reaction MoCp(CO)2(NO)* → Mo(CO)2(NO)* + (Cp)* on Mo(110) precovered with 6.8 O per nm², 1.75 nm² cell / rev-vdW-DF2 (remark: this method missed its lab check on clean surfaces' barriers; DFT didn't follow the whole path; the saddle is mainly another motion than the bond's breaking) / energy of the transition state relative to the gas-phase reactant -1.96 eV